HSE06 hybrid DFT gives Cs4Ga2S5 [P-1, No. 2] a computed band gap of 3.92 eV.
r2SCAN meta-GGA gives LaSc2Au3 [P4/mmm] a computed band gap of 0.00 eV.
HSE06 hybrid DFT predicts that KPbSb [P6_3mc, No. 186] has a computed band gap of 0.65 eV.
HSE06 hybrid DFT gives Y4Si3 [I-43d, No. 220] a computed band gap of 0.00 eV.
HSE06 hybrid DFT predicts that Li3MnPdO6 [C2, No. 5] has a computed band gap of 0.39 eV.
r2SCAN meta-GGA predicts that CoNiIrGa [F-43m] has a computed band gap of 0.00 eV.
r²SCAN+U predicts that K2Pu3O6 [C2/m] has a computed band gap of 0.30 eV.
HSE06 hybrid DFT predicts that Li4Dy3HoTe8 [R-3m, No. 166] (remark: 4f levels left out) has a computed band gap of 1.54 eV.